## SnGe2 (space group P-3m1)
LDA results
remark: doubtful: it includes the strain energy of another functional's geometry
E<sub>form</sub>: 0.09 eV atom⁻¹

## AsGaIn<sub>4</sub>P<sub>4</sub> (space group Cm, No. 8)
PBE+D3(BJ) results
remark: doubtful: it includes the strain energy of another functional's geometry
E<sub>form</sub>: -0.21 eV atom⁻¹

## CuSc (space group Cmcm, No. 63)
PBEsol results
E<sub>form</sub>: -0.25 eV atom⁻¹

## B<sub>4</sub>CuIr<sub>4</sub>Pd<sub>2</sub>Zn (space group P1, No. 1)
rSCAN results
remark: doubtful: it includes the strain energy of another functional's geometry
E<sub>form</sub>: -0.30 eV atom⁻¹

## Bi2InSbTe3Se3 (space group Cm)
PBE+D3(BJ) results
E<sub>form</sub>: -0.28 eV atom⁻¹

## CoMnSb<sub>2</sub>V<sub>2</sub> (space group R3m, No. 160)
LDA results
remark: doubtful: it includes the strain energy of another functional's geometry
E<sub>form</sub>: -0.13 eV atom⁻¹

## AuNiSn<sub>8</sub> (space group C222, No. 21)
PET-OMat-S (machine-learned potential) results
E<sub>form</sub>: -0.10 eV atom⁻¹

## Al<sub>2</sub>CHf<sub>6</sub>N (space group C2/m, No. 12)
PBEsol results
E<sub>form</sub>: -0.85 eV atom⁻¹